Simulation summary

1. the gas-phase dissociative ionization e⁻ + RuOI → RuO + I⁺ + 2 e⁻: CCSD(T)//ωB97X-D3(BJ) (remark: not checked against measurements; some of this molecule's thresholds have a large triples correction; includes a large, rough spin-orbit shift; a ground state's spin is unsure) thermodynamic threshold (T = 0 K) 12.76 eV
2. gas-phase ion-pair formation e⁻ + In(allyl)2 → In(allyl)⁺ + allyl⁻ + e⁻: PBE0-D3(BJ)//ωB97X-D3(BJ) (remark: not checked against measurements) thermodynamic threshold (T = 0 K) 6.73 eV
3. gas-phase dissociative electron attachment e⁻ + BMeBr2 → BMeBr + Br⁻: PBE0-D3(BJ)//ωB97X-D3(BJ) (remark: not checked against measurements) thermodynamic threshold (T = 0 K) 1.09 eV
4. dissociative attachment process e + Al2Cl6 → AlCl3 + AlCl3⁻ in the gas phase: r²SCAN-D4//ωB97X-D3(BJ) (remark: not checked against measurements) thermodynamic threshold (T = 0 K) -0.12 eV